Simulation summary

Calculations on hexagonal Sb2Te with r2SCAN+D4 yield a net spin moment of 0.00 μ_B/atom.

With r2SCAN+rVV10, we obtain for ordered ZnSe0.125S0.875 in Pmn21 a net spin moment of 0.00 μ_B/atom.

Calculations on Y2MgZrO6 in P21/c with r2SCANh yield a net spin moment of 0.00 μ_B/atom.

With r2SCAN, we obtain for NbMo4ReSi2 in P-4m2 a net spin moment of 0.00 μ_B/atom.